First-principles data

| Crystal | Space group | Method | Result |
|---|---|---|---|
| ThBiSb | I4/mmm, no. 139 | r2SCAN+rVV10 | lowest plasma frequency of any direction 3.18 eV; highest plasma frequency of any direction 4.97 eV; plasma frequency along a 4.97 eV; plasma frequency along b 4.97 eV; plasma frequency along c 3.18 eV; root-mean-square Fermi velocity 8.97 10⁵ m/s |
| VO2 | P4_2nm, no. 102 | r2SCAN | lowest plasma frequency of any direction 2.30 eV; highest plasma frequency of any direction 3.18 eV; plasma frequency along a 3.18 eV; plasma frequency along b 3.18 eV; plasma frequency along c 2.30 eV; root-mean-square Fermi velocity 3.20 10⁵ m/s |
| Ti10O13N3 | Cm, no. 8 | r2SCAN | lowest plasma frequency of any direction 0.70 eV; highest plasma frequency of any direction 4.07 eV; plasma frequency along a 1.56 eV; plasma frequency along b 4.07 eV; plasma frequency along c 0.72 eV; root-mean-square Fermi velocity 3.73 10⁵ m/s |
| Li17Mg5Pd7Ge7Te4 | R3m, no. 160 | r2SCAN+rVV10 | lowest plasma frequency of any direction 0.33 eV; highest plasma frequency of any direction 4.29 eV; plasma frequency along a 4.29 eV; plasma frequency along b 4.29 eV; plasma frequency along c 0.33 eV; root-mean-square Fermi velocity 6.24 10⁵ m/s |
| CsAu4Ga4 | I4/m, no. 87 | r2SCAN | lowest plasma frequency of any direction 3.22 eV; highest plasma frequency of any direction 4.11 eV; root-mean-square Fermi velocity 7.40 10⁵ m/s; resistivity times mean free path 30.8 10⁻¹⁶ Ω m²; resistivity times mean free path, along the best axis 25.4 10⁻¹⁶ Ω m²; resistivity times mean free path, along the worst axis 34.5 10⁻¹⁶ Ω m² |
| NaSc2ZrO2N2 | R-3m, no. 166 | r2SCAN+rVV10 | lowest plasma frequency of any direction 0.34 eV; highest plasma frequency of any direction 4.49 eV; plasma frequency along a 4.49 eV; plasma frequency along b 4.49 eV; plasma frequency along c 0.34 eV; root-mean-square Fermi velocity 6.92 10⁵ m/s |
| Ge4S5 | P-3m1, no. 164 | PBEsol | lowest plasma frequency of any direction 2.08 eV; highest plasma frequency of any direction 3.35 eV; plasma frequency along a 3.35 eV; plasma frequency along b 3.35 eV; plasma frequency along c 2.08 eV; root-mean-square Fermi velocity 4.84 10⁵ m/s |
| CsSr2LaNi8P8 | P4/nmm, no. 129 | PBEsol | lowest plasma frequency of any direction 0.50 eV; highest plasma frequency of any direction 4.75 eV; plasma frequency along a 4.75 eV; plasma frequency along b 4.75 eV; plasma frequency along c 0.50 eV; root-mean-square Fermi velocity 3.99 10⁵ m/s |
| Ta9MnFe10Sb10 | P-4m2, no. 115 | r2SCAN | lowest plasma frequency of any direction 0.01 eV; highest plasma frequency of any direction 0.62 eV; plasma frequency along a 0.62 eV; plasma frequency along b 0.62 eV; plasma frequency along c 0.01 eV; root-mean-square Fermi velocity 1.39 10⁵ m/s |
| TaVCo2Si2 | Pmn2_1, no. 31 | r2SCAN | lowest plasma frequency of any direction 0.92 eV; highest plasma frequency of any direction 1.45 eV; plasma frequency along a 1.45 eV; plasma frequency along b 0.92 eV; plasma frequency along c 1.13 eV; root-mean-square Fermi velocity 1.53 10⁵ m/s |
| MgAl7O | P4/nmm, no. 129 | r2SCAN | lowest plasma frequency of any direction 0.66 eV; highest plasma frequency of any direction 10.53 eV; plasma frequency along a 10.53 eV; plasma frequency along b 10.53 eV; plasma frequency along c 0.66 eV; root-mean-square Fermi velocity 12.47 10⁵ m/s |
| Cs2Au3 | Immm, no. 71 | r2SCAN+rVV10 | lowest plasma frequency of any direction 1.35 eV; highest plasma frequency of any direction 4.61 eV; plasma frequency along a 4.30 eV; plasma frequency along b 4.61 eV; plasma frequency along c 1.35 eV; root-mean-square Fermi velocity 8.73 10⁵ m/s |
| TbAlB4 | Cmmm, no. 65 | r2SCAN | lowest plasma frequency of any direction 3.01 eV; highest plasma frequency of any direction 5.61 eV; root-mean-square Fermi velocity 7.95 10⁵ m/s; resistivity times mean free path 23.9 10⁻¹⁶ Ω m²; resistivity times mean free path, along the best axis 14.1 10⁻¹⁶ Ω m²; resistivity times mean free path, along the worst axis 43.9 10⁻¹⁶ Ω m² |
| ZnSb3O8 | Immm, no. 71 | r2SCAN | lowest plasma frequency of any direction 2.80 eV; highest plasma frequency of any direction 3.53 eV; plasma frequency along a 3.20 eV; plasma frequency along b 2.80 eV; plasma frequency along c 3.53 eV; root-mean-square Fermi velocity 7.06 10⁵ m/s |
| Na7Cr4O8 | P-3m1, no. 164 | r2SCAN | lowest plasma frequency of any direction 0.05 eV; highest plasma frequency of any direction 4.02 eV; plasma frequency along a 4.02 eV; plasma frequency along b 4.02 eV; plasma frequency along c 0.05 eV; root-mean-square Fermi velocity 9.70 10⁵ m/s |
| Sm6Ni15As10 | P6_3/m, no. 176 | r2SCAN+rVV10 | lowest plasma frequency of any direction 1.18 eV; highest plasma frequency 2.69 eV; plasma frequency along a 1.18 eV; plasma frequency along b 1.18 eV; plasma frequency along c 2.69 eV; root-mean-square Fermi velocity 1.73 10⁵ m/s |
| MgZn2Al2Ge2 | P-3m1 | PBEsol | lowest plasma frequency of any direction 2.46 eV; highest plasma frequency of any direction 4.95 eV; plasma frequency along a 4.95 eV; plasma frequency along b 4.95 eV; plasma frequency along c 2.46 eV; root-mean-square Fermi velocity 9.40 10⁵ m/s |
| ordered Hf0.5Ti0.5B2 | P6/mmm, no. 191 | r2SCAN | lowest plasma frequency of any direction 3.78 eV; highest plasma frequency of any direction 4.37 eV; plasma frequency along a 4.37 eV; plasma frequency along b 4.37 eV; plasma frequency along c 3.78 eV; root-mean-square Fermi velocity 7.53 10⁵ m/s |
| Sr4La5C18 | P4/mmm | r2SCAN | lowest plasma frequency of any direction 3.00 eV; highest plasma frequency of any direction 4.58 eV; plasma frequency along a 3.00 eV; plasma frequency along b 3.00 eV; plasma frequency along c 4.58 eV; root-mean-square Fermi velocity 5.77 10⁵ m/s |
| LiTi8C7O2 | P-3m1, no. 164 | r2SCAN | lowest plasma frequency of any direction 0.69 eV; highest plasma frequency of any direction 3.45 eV; plasma frequency along a 3.45 eV; plasma frequency along b 3.45 eV; plasma frequency along c 0.69 eV; root-mean-square Fermi velocity 3.64 10⁵ m/s |
| MgV2N3 | P6_3/mmc, no. 194 | r2SCAN | lowest plasma frequency of any direction 2.63 eV; highest plasma frequency of any direction 3.03 eV; plasma frequency along a 3.03 eV; plasma frequency along b 3.03 eV; plasma frequency along c 2.63 eV; root-mean-square Fermi velocity 2.39 10⁵ m/s |
| Hf3Zr2C2 | P3m1, no. 156 | PBEsol | lowest plasma frequency of any direction 0.99 eV; highest plasma frequency of any direction 3.21 eV; plasma frequency along a 3.21 eV; plasma frequency along b 3.21 eV; plasma frequency along c 0.99 eV; root-mean-square Fermi velocity 3.20 10⁵ m/s |
| FeCo2Si6 | P-3m1, no. 164 | r2SCAN | lowest plasma frequency of any direction 4.26 eV; highest plasma frequency of any direction 4.78 eV; plasma frequency along a 4.78 eV; plasma frequency along b 4.78 eV; plasma frequency along c 4.26 eV; root-mean-square Fermi velocity 4.75 10⁵ m/s |
| Sr7Ru3O13 | P4/mmm, no. 123 | r2SCAN | lowest plasma frequency of any direction 0.20 eV; highest plasma frequency of any direction 2.90 eV; plasma frequency along a 2.90 eV; plasma frequency along b 2.90 eV; plasma frequency along c 0.20 eV; root-mean-square Fermi velocity 4.11 10⁵ m/s |